Simulation summary

DD-PBE0 on HSE06 geometries run on gallium(III) arsenide, Be-As pair (Be_Ga–As_Ga), Q = 0, S = 1/2, point group ~Cs finished: N↑ − N↓ summed over all As atoms = 0.83 electrons, N↑ − N↓ summed over all Be atoms = 0.01 electrons, N↑ − N↓ summed over all Ga atoms = 0.15 electrons